First-principles data

crystal, case, theory, remark, result
amorphous HfSiO4, "reaction Hf-O + H2S → Hf-SH + H-O of one molecule with one Hf-O bond, at one 2.02 Å bond picked as typical, with the attacked Hf bonded to 6 O, and the leaving O to 3 Hf at angles of 113° and 147° to the bond", r2SCAN+rVV10, a learned potential made the glass; other bonds change too; the attacked bond doesn't fully break; includes a lasting rearrangement of the glass, zero-point vibrational energy (ZPVE) correction to the saddle-point energy relative to the free molecule and the gas-free glass 0.06 eV; ZPE correction to the reaction energy (from the gas-phase molecule and pristine glass) 0.20 eV
Hf₂Si₂O₅N₂ glass, "reaction Si-O + HCl → Si-Cl + H-O of one molecule with one Si-O bond, at one 1.6 Å bond picked for a low transition state and for a low product, with the attacked Si bonded to 3 O and 1 N, and the leaving O to 1 Si and 1 Hf at an angle of 137° to the bond", r2SCAN+rVV10, a learned potential made the glass; the attacked bond doesn't fully break; a higher saddle may lie on the way, zero-point vibrational energy (ZPVE) correction to the saddle-point energy relative to the free molecule and the gas-free glass 0.02 eV
(101) face of α-cristobalite (SiO₂) bearing 4.9 single silanols (≡Si–OH) per square nanometre, "reaction Mg-O-H* + TiCl4 → Mg-O-TiCl3* + HCl (next cycle's ligand exchange; following O-H* + MgCp2 → O-Mg(C5H5)* + CpH and then O-Mg(C5H5)* + H2O → O-Mg(OH)* + CpH; the grafted Mg is bonded to two O and one OH of the surface), 1.63 nm² cell", r2SCAN+rVV10, the reference surface relaxed to a lower form; the starting fragment isn't quite the equation's, ΔZPE (separated reactants → transition state) -0.13 eV; ZPE correction to the reaction energy from separated reactants to separated products -0.18 eV
GeSe₂ glass, "reaction Ge-Se + HF → Ge-F + H-Se of one molecule with one Ge-Se bond, at one 2.56 Å bond picked for a low transition state, with the attacked Ge bonded to 2 Se, and the leaving Se to 2 Ge at an angle of 111° to the bond", r2SCAN+rVV10, a learned potential made the glass; other bonds change too, zero-point vibrational energy (ZPVE) correction to the saddle-point energy relative to the free molecule and the gas-free glass 0.03 eV
"clean GaN(10-10), with one Si atom in the nearest like top site that isn't bonded to the site", "reaction NH3(g) → NH2* + H* (dissociative adsorption; NH2 goes to the Ga atom and H to the N atom) at two bonded surface atoms (bare Ga and bare N), 1.32 nm² cell", r2SCAN+rVV10, -, "ZPE(TS) − ZPE(separated reactants) -0.02 eV; ZPE correction to the reaction energy, separated reactants → product 0.08 eV"
amorphous Zr2Al2O7, "reaction Zr-O + H2 → Zr-H + H-O of one molecule with one Zr-O bond, at one 2 Å bond picked for a low product, with the attacked Zr bonded to 6 O, and the leaving O to 3 Zr at angles of 103° and 126° to the bond", r2SCAN+rVV10, a learned potential made the glass; other bonds change too; the attacked bond doesn't fully break, zero-point vibrational energy (ZPVE) correction to the saddle-point energy relative to the free molecule and the gas-free glass 0.11 eV; ZPE correction to the reaction energy (from the gas-phase molecule and pristine glass) 0.25 eV
ZrSiO₄ glass, "reaction Si-O + NH3 → Si-NH2 + H-O of one molecule with one Si-O bond, at one 1.67 Å bond picked for a low transition state, with the attacked Si bonded to 4 O, and the leaving O to 1 Si and 2 Zr at angles of 98° and 105° to the bond", r2SCAN+rVV10, a learned potential made the glass; other bonds change too; a higher saddle may lie on the way, zero-point vibrational energy (ZPVE) correction to the saddle-point energy relative to the free molecule and the gas-free glass 0.01 eV
amorphous SiBCN containing 8 atomic percent hydrogen (modeled as Si₂₈B₂₄N₅₄C₈H₁₀), "reaction B-N + CH3OH → B-OCH3 + H-N of one molecule with one B-N bond, at one 1.45 Å bond picked for a low transition state, with the attacked B bonded to 3 N, and the leaving N to 1 H and 2 B at angles of 104° and 118° to the bond", r2SCAN+rVV10, the glass is a bond-switching model; this glass's gap and easiest reactions may be those of defects; the attacked bond doesn't fully break, zero-point vibrational energy (ZPVE) correction to the saddle-point energy relative to the free molecule and the gas-free glass 0.00 eV; ZPE correction to the reaction energy (from the gas-phase molecule and pristine glass) 0.13 eV
noncrystalline Ta₂O₅ surface with 4.7 OH per 100 Å², "etch step *Ta + *OH + HF(g) → *Ta-F + H2O(g) (HF turning OH into H2O), at a site with one Ta that starts bonded to O at 1.90, O at 1.90, O at 1.90, O at 2.04, O at 2.09 and O at 2.10 Å, 1.27 nm² cell", r2SCAN+rVV10, "one patch of a glass that a learned potential made; the saddle covers only a later part of the step; the surface is metastable, as it has a lower form", ΔZPE (separated reactants → TS) 0.07 eV
LaAlO₃ glass, "reaction La-O + H2 → La-H + H-O of one molecule with one La-O bond, at one 2.64 Å bond picked as typical, with the attacked La bonded to 7 O, and the leaving O to 2 Al and 1 La at angles of 92° and 113° to the bond", r2SCAN+rVV10, a learned potential made the glass; other bonds change too; the attacked bond doesn't fully break, zero-point vibrational energy (ZPVE) correction to the saddle-point energy relative to the free molecule and the gas-free glass 0.14 eV; ZPE correction to the reaction energy (from the gas-phase molecule and pristine glass) 0.24 eV
"NH₂/NH-terminated a-Si₃N₄ (4.3 NH₂ nm⁻², 4.3 NH nm⁻²)", "etch step (*N)2(*NH)Si(NH2) + HF(g) + NH3(g) → (*N)(*NH)SiF(NH2) + *NH + NH3(g) (HF breaking the Si-N back bond (to *N), with NH3 as the proton's relay), at the Si that starts bonded to N at 1.71, N at 1.71, N at 1.81 and N at 1.85 Å, whose 1.81 Å bond breaks, 1.16 nm² cell", r2SCAN+rVV10, "one patch of a glass that a learned potential made; one site of one small amorphous model; the surface is metastable, as it has a lower form", ΔZPE (separated reactants → TS) 0.19 eV
amorphous ZnSnO3, "reaction Zn-O + NH3 → Zn-NH2 + H-O of one molecule with one Zn-O bond, at one 2.01 Å bond picked for a low transition state, with the attacked Zn bonded to 4 O, and the leaving O to 2 Sn and 1 Zn at angles of 98° and 132° to the bond", r2SCAN+rVV10, "a learned potential made the glass; other bonds change too; rough, as the saddle's unstable mode wasn't resolved; the energy may include a settling of the glass; a higher saddle may lie on the way", zero-point vibrational energy (ZPVE) correction to the saddle-point energy relative to the free molecule and the gas-free glass 0.06 eV